DFT results

Compound	Symmetry	System	Theory	Remark	Result
CsCl-type AgSc	-	-	revTPSS	doubtful: the average over energy may be far from the value at the Fermi level itself, and can even change the other way	density of electronic states g(E) within roughly 0.4 eV on either side of the Fermi level 0.952 states/eV per atom
orthorhombic scandium ruthenium iridium phosphide Sc$_3$RuIr$_2$P$_3$	Amm2, no. 38	$\mathrm{As_{P}}$ (next to 4 Ir, 2 Ru and 3 Sc), 8.33% As-doped	DFT-PBEsol	-	density of electronic states g(E) within roughly 0.4 eV on either side of the Fermi level 0.463 states/eV per atom
TiPtSe4	P-3m1	neutral Se vacancy (site 2 of 4), 36-atom cell	GFN1-xTB (tight binding)	-	density of electronic states g(E) within roughly 0.4 eV on either side of the Fermi level 0.738 states/eV per atom
GeSi3C6	Cm	-	DFT-PBE	-	density of electronic states g(E) within roughly 0.4 eV on either side of the Fermi level 0.170 states/eV per atom
tetragonal intermetallic MoCo$_2$	I4$_1$/amd, no. 141	$\mathrm{W_{Mo}}$, -1.2% (001) epitaxial strain, dopant fraction 1/8	DFT-PBE	-	density of electronic states g(E) within roughly 0.4 eV on either side of the Fermi level 1.513 states/eV per atom; spin polarization around the Fermi energy -17.75 %; net μ$_{spin}$ per cell 10.89 μB; highest spin moment of any atom 0.638 μB
hexagonal hafnium indium aluminum carbide Hf$_4$InAlC$_2$	P-6m2, no. 187	$\mathrm{Cd_{In}}$, substitution level 1/4	DFT-PBE	-	density of electronic states g(E) within roughly 0.4 eV on either side of the Fermi level 0.339 states/eV per atom
PdS$_4$Se$_2$Ta$_2$	-	$\mathrm{As_{Se}}$ (10-fold site) in a sheet, 16.7% As-doped	DFT-PBE	-	density of electronic states g(E) within roughly 0.4 eV on either side of the Fermi level 0.262 states/eV per atom
Ti3MoSi8	Imm2	-	DFT (r2SCAN)	-	density of electronic states g(E) within roughly 0.4 eV on either side of the Fermi level 0.385 states/eV per atom
Nb2Rh5Cu2Al5	P4mm	-	DFT (r2SCAN)	doubtful: the average over energy may be far from the value at the Fermi level itself, and can even change the other way	density of electronic states g(E) within roughly 0.4 eV on either side of the Fermi level 0.416 states/eV per atom
monoclinic zirconium tantalum niobium nitride ZrTa$_2$Nb$_3$N$_6$	Cm, no. 8	-	AM05	-	density of electronic states g(E) within roughly 0.4 eV on either side of the Fermi level 0.273 states/eV per atom
tetragonal lanthanum ruthenium phosphide LaRu$_2$P$_2$	I4/mmm, no. 139	$\mathrm{Ag_{Ru}}$, 25% Ag-doped	DFT-PBEsol	-	density of electronic states g(E) within roughly 0.4 eV on either side of the Fermi level 0.679 states/eV per atom
tetragonal intermetallic TaWMo	I4mm, no. 107	neutral $\mathrm{H_{i}}$, 27 atoms per supercell	DFT (r2SCAN)	-	density of electronic states g(E) within roughly 0.4 eV on either side of the Fermi level 0.374 states/eV per atom